r²SCAN run on HfTi2TaAu2N2 (P21/m), (001) surface finished: E_surf = 1.06 J m⁻²
r²SCAN+rVV10 run on Y₂MgCd₃As₂Se₄ (Cm) finished: bulk modulus B0 = 58 GPa
r²SCAN run on CaMnPt6Al2 (I4/mmm) finished: bulk modulus B0 = 158 GPa
RPBE run on (101̄0)-oriented WCo surface (P6₃/mmc) finished: Ead of H using RPBE = -0.89 eV
r²SCAN run on Er2OsPd (Fm-3m), neutral Os vacancy, Os-rich finished: ΔEf = 0.59 eV
HSE run on K2NiF4-type Ba₂ZrS₄ finished: calculated energy gap = 1.32 eV
r²SCAN+U run on Mg8Ta4O17 (C2), no spin finished: calculated Eg (direct) = 1.64 eV
HSE06+D3 run on Li4Cd2Si2TeSe7 (Pm) finished: calculated Eg (direct) = 2.61 eV, calculated E_gap with SO coupling = 2.53 eV, calculated density = 4.41 g cm⁻³, decomposition energy (negative if stable) = 13 meV per atom